When a freestanding (101)-oriented Hf0.5Zr0.5O2 thin film 8 cation layers thick, cut from the ferroelectric orthorhombic Pca2_1 phase (polar c axis, layer-by-layer Hf/Zr ordering, coverage of 1 H2O on each face with 1 H⁺ relocated from the positive to the negative face, both per 37 Å²) is calculated with one-shot HSE06 on r2SCAN+rVV10 orbitals and geometries (remark: not checked against measurements; sensitive to the arrangement of H; the k-mesh can miss a band edge), the surface ionization energy at the positive end of the polarization is 7.00 eV, the ionisation energy at the polarisation's negative face is 7.29 eV, the electron affinity (positive polarization face) is 1.43 eV, the electron affinity of the negative polar surface is 1.71 eV and the calculated E_g (counting any surface states) is 5.6 eV.

When a freestanding (111)-oriented HfO2 thin film 3 cation layers thick, cut from the ferroelectric orthorhombic Pca2_1 phase (bare slab, in-plane cell relaxed, areas taken before relaxation, polar axis [001]) is calculated with one-shot HSE06 on r2SCAN+rVV10 orbitals and geometries (remark: not checked against measurements; the k-mesh can miss a band edge), the surface ionization energy at the positive end of the polarization is 6.85 eV, the ionisation energy at the polarisation's negative face is 8.24 eV, the electron affinity (positive polarization face) is 1.68 eV, the electron affinity of the negative polar surface is 3.07 eV and the calculated E_g (counting any surface states) is 5.2 eV.